First-principles data

compound	space group	system	theory	remark	result
kyanite-type Al2GeO5	-	electron self-trapping	r2SCAN meta-GGA	-	self-trapping energy 0.25 eV; trap level below the conduction band edge 2.01 eV; strain energy of the distorted lattice 1.76 eV; barrier height for site-to-site hopping 0.25 eV
InSiTe3	#162	F on the Te site	HSE06 hybrid DFT	further charges may be stable	charge-state transition level (0/+1) referenced to the VBM 0.94 eV; charge-state transition level (0/+1) under the CBM 0.02 eV
PbSnTe2(10-14)	#166	terminated by PbSnTe2 over PbSnTe2, from the bulk band edges	HSE06 hybrid DFT	-	conduction band minimum below the vacuum level 3.79 eV
CuIrF6(111)	#2	terminated by a half layer of F over 2 F and CuIr	r2SCAN meta-GGA	-	outward displacement of the outermost F atoms relative to the slab centre 0.12 angstrom
Ba2PdO2F2	I4/mmm	(001) surface, ending in half a plane of F over Ba	r2SCAN meta-GGA	-	mean in-plane tensile surface stress 3.1 N/m
monoclinic HfO2	#14	F-Zr pair (F_i–Zr_Hf)	HSE06 hybrid DFT	Zr_Hf–F_i(+1) can rearrange into a lower defect; Zr_Hf–F_i can rearrange into a lower defect; F_i(+1) can rearrange into a lower defect; F_i can rearrange into a lower defect	binding energy (Fermi level at the host's own trapped hole's level, energy cost of separating the pair) 0.03 eV
Na3SbO4(10-1)	#13	terminated by O over O and Na3Sb	r2SCAN meta-GGA	-	occupied surface-state level above the bulk VBM 0.11 eV; mean in-plane tensile surface stress 1.3 N/m
BN	-	Hf interstitial migration, zinc-blende, 2+ charge state	RPA+ on r2SCAN's orbitals	this method missed its lab check	barrier to long-range migration in 3D 3.80 eV
Ba2(BO3)Br	#164	Br self-interstitial	r2SCAN with HSE06 band edges	further charges may be stable	no-phonon line energy for electron trapping by the defect in charge state 0 4.04 eV; d_FC (electron capture, initial charge state 0) 0.93 eV; avg. phonon energy (e⁻ capture at q = 0) 70 meV; classical barrier for electron capture by multiphonon emission at a center of charge 0 2.59 eV; luminescence peak if a centre of charge 0 captures an electron radiatively 3.10 eV; free-to-bound emission linewidth at 300 K (electron capture in charge state 0) 0.64 eV
Na4FeO4(001)	#2	terminated by Na over O	r2SCAN+U	-	m_loc of the uppermost Fe sites 3.03 μ_B
La5B2N6	#12	-	r2SCAN meta-GGA	-	B–N nearest-neighbor distance 1.47 angstrom; La–N nearest-neighbor distance 2.49 angstrom
Tm3B5O12	Pmna	interstitial Tm	r2SCAN with HSE06 band edges	4f levels left out	charge-state transition level (+2/+3) referenced to the VBM 4.75 eV; charge-state transition level (+2/+3) under the CBM 2.42 eV; charge-state transition level (+1/+2) referenced to the VBM 5.56 eV; charge-state transition level (+1/+2) under the CBM 1.61 eV; charge-state transition level (0/+1) referenced to the VBM 5.85 eV; charge-state transition level (0/+1) under the CBM 1.32 eV
La2Si2O7	#1	O self-interstitial, at the chemical potential limit most favorable to the defect	r2SCAN with HSE06 band edges	further charges may be stable	E_f(q = +2, E_F = E_VBM) 1.15 eV; E_f(q = +1, E_F = E_VBM) 1.64 eV; E_f(q = 0, E_F = E_VBM) 2.52 eV; E_f(q = -1, E_F = E_VBM) 5.47 eV; E_f(q = -2, E_F = E_VBM) 8.26 eV
ordered Hg0.5Cd0.5Te0.5Se0.5	#160	La on the Hg site	r2SCAN+rVV10 with HSE06 band edges	-	charge-state transition level (0/+1) referenced to the VBM 0.40 eV; charge-state transition level (0/+1) under the CBM 0.00 eV
Cu2MgTiS4	I-42m	Nb on Ti's site	HSE06 hybrid DFT	further charges may be stable	charge-state transition level (0/+1) referenced to the VBM 1.15 eV; charge-state transition level (0/+1) under the CBM 0.80 eV; charge-state transition level (-1/0) referenced to the VBM 1.92 eV; charge-state transition level (-1/0) under the CBM 0.03 eV
AuBe5-type ZrNi5(111)	#216	terminated by Ni over Ni and Zr	r2SCAN meta-GGA	-	work function φ 4.68 eV